Ru(0001), with a full layer of H in fcc hollows, I atom (in a molecule with no bond to the surface; bonded to Hf; one of 4 alike) of intact adsorbed HfI4, coverage 0.99 per nm² | r2SCAN on r2SCAN+rVV10 geometries (remark: a charge-transfer final state, so the main line may lie higher) | Bader charge on core-ionised I, counting the hole's positive charge: 0.07 e | number of electrons gained by the adsorbate on core-hole formation from Bader analysis, which overestimates the charge transfer: 0.55